Computed values

Within r2SCAN on HSE06 geometries, a F_N-Mg_Ga pair in wurtzite GaN (charge 0, spin 1/2, about C1 symmetry, nucleus: Ga with 4 N at 1.94 to 1.95 Å, 3.15 Å from the atom with the most spin) (remark: this charge is never the stable one; the isotropic part lacks core polarization; in a test radical the isotropic part was over 25% off the all-electron value) is found to have a ⁶⁹Ga isotropic hyperfine coupling of 79.6 MHz and a dipolar hyperfine coupling T(⁶⁹Ga) (A∥ = A_iso + 2T) of 3.32 MHz.